DFT results

Task: estimate the DFT (PBEsol) result for a Pt_Ir center in ZnCoIrZr (space group F-43m) (1/8 substitution).
Answer: average DOS within approximately ±0.4 eV of the Fermi level 0.456 states/eV per atom, near-E_F spin polarization 1.33 % and maximum site-projected spin moment 0.397 μB

Q: What does HSEsol give for a Ru_Mo^{0} center in RuMoNb2 (space group P4/mmm) (32-atom simulation cell)?
A: The average DOS within approximately ±0.4 eV of the Fermi level is 0.371 states/eV per atom.

Task: estimate the hybrid DFT (HSE06) result for a V_Nb^{0} center in FeNb2B2 (space group P4/mbm) (30-atom simulation cell).
Answer: average DOS within approximately ±0.4 eV of the Fermi level 0.277 states/eV per atom, near-E_F spin polarization 6.73 %, total spin magnetic moment of the cell 13.96 μB and maximum site-projected spin moment 2.883 μB

Task: estimate the HSEsol result for Zn2WTi3 (space group P4/mmm).
Answer: average DOS within approximately ±0.4 eV of the Fermi level 0.599 states/eV per atom

Task: estimate the hybrid DFT (HSE06) result for In substituting for W (11-fold site) in WAl4 (space group Cm) (1 in 9).
Answer: average DOS within approximately ±0.4 eV of the Fermi level 0.188 states/eV per atom

Task: estimate the DFT (PBEsol) result for a V_O^{0} center (site 4 of 6) in FeInZn3O6 (space group R3m) (33-atom simulation cell) (remark: not the ground state).
Answer: average DOS within approximately ±0.4 eV of the Fermi level 0.246 states/eV per atom, near-E_F spin polarization -56.62 %, total spin magnetic moment of the cell 8.37 μB and maximum site-projected spin moment 2.561 μB

Task: estimate the DFT (PBEsol) result for ScTiCu4Al2 (space group I41/amd).
Answer: average DOS within approximately ±0.4 eV of the Fermi level 0.318 states/eV per atom, arithmetic mean of the Voigt and Reuss shear moduli 61.67 GPa, Young's modulus (Voigt–Reuss–Hill average) 160.3 GPa, elastic stiffness constant C11 176.1 GPa, elastic stiffness constant C12 110.6 GPa and elastic stiffness constant C13 112.4 GPa

Q: What does hybrid DFT (HSE06) give for ordered Hf0.5Ti0.5Al (space group P4/mmm)?
A: The average DOS within approximately ±0.4 eV of the Fermi level is 0.554 states/eV per atom.

Task: estimate the hybrid DFT (HSE06) result for a Sc_Ta center in rock-salt tantalum(IV) carbide (1/27 substitution).
Answer: average DOS within approximately ±0.4 eV of the Fermi level 0.233 states/eV per atom

Task: estimate the BEEF-vdW result for a V_Ta^{0} center in CuTaGe (space group Pnma) (24-atom simulation cell).
Answer: average DOS within approximately ±0.4 eV of the Fermi level 0.360 states/eV per atom

Q: What does optB88-vdW give for Hg substituting for Al in La2Ni4AlP3 (space group P-4m2) (1 in 4)?
A: The average DOS within approximately ±0.4 eV of the Fermi level is 0.593 states/eV per atom.

Q: What does OFR2 give for a Ru_Zr center (8-fold site) in D88 Zr5Si3 (10% Ru-doped)?
A: The average DOS within approximately ±0.4 eV of the Fermi level is 0.576 states/eV per atom.

Task: estimate the r²SCAN-L result for a V_Ru^{0} center (8-fold site) in Ru2TaTi (space group Cmmm) (24-atom simulation cell).
Answer: average DOS within approximately ±0.4 eV of the Fermi level 0.706 states/eV per atom

Task: estimate the hybrid DFT (HSE06) result for Ni3PdTiZr2P4 (space group Pm).
Answer: average DOS within approximately ±0.4 eV of the Fermi level 0.203 states/eV per atom

Q: What does optB88-vdW give for a neutral Pd-on-Zr antisite (13-fold site) in Zr4PdAg (space group P4/mmm) (24-atom cell)?
A: The average DOS within approximately ±0.4 eV of the Fermi level is 0.812 states/eV per atom.

Q: What does DFT (r2SCAN) give for Sc3Zr3MnAs2 (space group P31m)?
A: The average DOS within approximately ±0.4 eV of the Fermi level is 1.087 states/eV per atom.